DFT results

Al2CuNiZn2Ti2 (P-4m2)
functional: SevenNet-l3i5 (machine-learned potential)
remark: without LO-TO splitting
highest optical phonon frequency at Γ: 309 cm-1